Calculated properties

| Formula | Space group | Case | Method | Longest Sr–neighbour distance in the first coordination sphere [Å] | Strain perpendicular to the (001) plane [%] |
|---|---|---|---|---|---|
| Ba₂SrTi₃O₉ | #65 | +0.5% biaxial strain in the (001) plane | DFT (PBEsol) | 2.805 | -0.330 |